PBEsol on HSE06 geometries predicts that a complex of a H interstitial and a Si-on-N antisite in β-silicon nitride (charge -1, spin 1/2, on the N site with 3 Si at a mean 1.74 Å, about C1 symmetry, nucleus: Si with 1 H at 1.57 Å and 3 Si at 2.14 to 2.22 Å, part of the defect and with the most spin) (remark: this charge is never the stable one) has a spin-up minus spin-down electron count in the atom's Voronoi cell of 0.226 electrons.
r2SCAN on HSE06 geometries predicts that a Zr interstitial in silicon (Si) (charge +2, spin 1, about C3v symmetry, nucleus: Si with 4 Si at 2.35 to 2.53 Å and 1 Zr at 2.79 Å, 2.79 Å from the atom with the most spin, mean of 3 alike) has a spin-up minus spin-down electron count in the atom's Voronoi cell of 0.079 electrons.